Calculated properties

[r²SCAN-D4/SMD//B3LYP-D4] cleavage of the Hf–O bond by aqueous OH⁻ in the HfF3-OHf(OH)3 cluster model of HfO2, 3 more waters included explicitly, 1 mol dm⁻³ etchant, proceeds by hydrolysis (remark: this method missed its lab check; the metal has fewer neighbors than in many solids, so may react far more easily than its film; the metal may hold too few waters; ωB97M-V's barriers on metals are below measured ones; forms with a further bridge, which can be much lower, were left out): Gibbs energy barrier at 25 °C (largest rise from the reactants or any minimum reached first) = 62.9 kJ/mol, log10 of the Eyring rate per bond in s⁻¹ (25 °C, 1 mol/L of etchant) = 1.8
[PBE0-D3(BJ)/SMD//B3LYP-D4] cleavage of the Si(OH)2-O Si-O bond in ring Si(OH)2O(SiH2O)2 (strained-SiO2 cluster model) by HF in the presence of H3PO4, in water, 3 extra explicit H2O, [preassociated etchant] = 1 M, associative mechanism (remark: this method missed its lab check): Gibbs energy barrier at 25 °C (largest rise from the reactants or any minimum reached first) = 52.7 kJ/mol, log10 of the Eyring rate per bond in s⁻¹ (25 °C, 1 mol/L of preassociated etchant) = 3.6
[PBE0-D3(BJ)/SMD//B3LYP-D4] cleavage of the Si–Ge bond by aqueous HF2⁻ in the Si(OH)F2-GeH3 cluster model of SiGe, 3 additional explicit water molecules, 1 M etchant, associative pathway, not the lowest path found (remark: this method missed its lab check; ωB97M-V's barriers for Ge and SiGe are far above those from measured etch rates): Gibbs energy barrier at 25 °C (largest rise from the reactants or any minimum reached first) = 47.6 kJ/mol
[ωB97M-V/C-PCM//B3LYP-D4] Si-O scission by HF2⁻(aq) in Si(OH)3-OAl(OH)2(H2O) (Al silicate cluster), associative attack at 1 molar etchant, with 3 more water molecules included explicitly (remark: this method missed its lab check; the metal has fewer neighbors than in many solids, so may react far more easily than its film; the metal may hold too few waters; forms with a further bridge, which can be much lower, were left out): Gibbs energy barrier at 25 °C (largest rise from the reactants or any minimum reached first) = 56.4 kJ/mol, log10 of the Eyring rate per bond in s⁻¹ (25 °C, 1 mol/L of etchant) = 2.9
[ωB97M-V/SMD//B3LYP-D4] aqueous Si-N bond-breaking etch reaction between two HF molecules and the Si(NH2)2(OH)-NH2 cluster model of SiN_x, associative (A) path, second alternative to the lowest found, 3 added explicit waters, 1 M preassembled etchant (remark: this method missed its lab check; ωB97M-V's Si-N barriers are far below those from measured etch rates): Gibbs energy barrier at 25 °C (largest rise from the reactants or any minimum reached first) = 47.6 kJ/mol
[LC-ωPBE-D3(BJ)/SMD//B3LYP-D4] hydrolysis of the Si–N bond in the silicon nitride cluster model Si(NH2)3-NH2 by water in aqueous solution, alternative associative route rather than the lowest found, in neat water with 2 additional explicit waters (remark: this method missed its lab check; ωB97M-V's Si-N barriers are far below those from measured etch rates): Gibbs energy barrier at 25 °C (largest rise from the reactants or any minimum reached first) = 80.3 kJ/mol
[PBE0-D3(BJ)/SMD//B3LYP-D4] reaction in water of the HF2⁻ anion with the silicon nitride model compound Si(OH)3-NH2 to break the Si–N bond, no further explicit solvent waters, etchant at 1 M, associative alternative path, not the lowest located (remark: this method missed its lab check; with so few waters the barrier may be far off; ωB97M-V's Si-N barriers are far below those from measured etch rates): Gibbs energy barrier at 25 °C (largest rise from the reactants or any minimum reached first) = 57.4 kJ/mol
[ωB97M-V/C-PCM//B3LYP-D4] wet-chemical Ge-Si bond oxidation in SiGe (GeH(SiH3)(OH)-SiH3 cluster) by aqueous H2O2 containing HF, stepwise oxidation by 1 molar preassociated etchant with 3 added explicit waters (remark: this method missed its lab check; ωB97M-V's barriers for Ge and SiGe are far above those from measured etch rates): Gibbs energy barrier at 25 °C (largest rise from the reactants or any minimum reached first) = 71.3 kJ/mol, log10 of the Eyring rate per bond in s⁻¹ (25 °C, 1 mol/L of preassociated etchant) = 0.3
[r²SCAN-D4/SMD//B3LYP-D4] wet-etch step in which OH⁻ breaks the Si-O bond of SiH3-OH in water, associative attack at 1 molar etchant, with 3 more water molecules included explicitly (remark: this method missed its lab check): Gibbs energy barrier at 25 °C (largest rise from the reactants or any minimum reached first) = 53.0 kJ/mol, log10 of the Eyring rate per bond in s⁻¹ (25 °C, 1 mol/L of etchant) = 3.5
[LC-ωPBE-D3(BJ)/SMD//B3LYP-D4] H3PO4-mediated In–O bond scission in the In2O3 model cluster InF2(H2O)-OIn(OH)2(H2O) in water, 3 additional explicit water molecules, 1 M etchant, pathway in which the metal first binds the incoming group (remark: this method missed its lab check; the metal has fewer neighbors than in many solids, so may react far more easily than its film; the metal may hold too few waters; ωB97M-V's barriers on metals are below measured ones; forms with a further bridge, which can be much lower, were left out): Gibbs energy barrier at 25 °C (largest rise from the reactants or any minimum reached first, even off the path) = 32.2 kJ/mol, log10 of the Eyring rate per bond in s⁻¹ (25 °C, 1 mol/L of etchant) = 7.1
[DLPNO-CCSD(T)/CBS//B3LYP-D4 plus ωB97M-V/SMD solvation] Si–Si hydrolysis of SiH2F-SiH3 (silicon cluster model, aqueous, NH3-assisted), associative attack at 1 molar etchant, with 3 more water molecules included explicitly (remark: this method missed its lab check): Gibbs energy barrier at 25 °C (largest rise from the reactants or any minimum reached first) = 54.7 kJ/mol, log10 of the Eyring rate per bond in s⁻¹ (25 °C, 1 mol/L of etchant) = 3.2
[ωB97M-V/C-PCM//B3LYP-D4] cleavage of the Si–O bond by aqueous HF2⁻ in the SiF3-OSiH3 cluster model of SiO2, without additional explicit water molecules, etchant 1 mol L⁻¹, associative route (remark: this method missed its lab check; with so few waters the barrier may be far off): Gibbs energy barrier at 25 °C (largest rise from the reactants or any minimum reached first) = 62.4 kJ/mol, log10 of the Eyring rate per bond in s⁻¹ (25 °C, 1 mol/L of etchant) = 1.9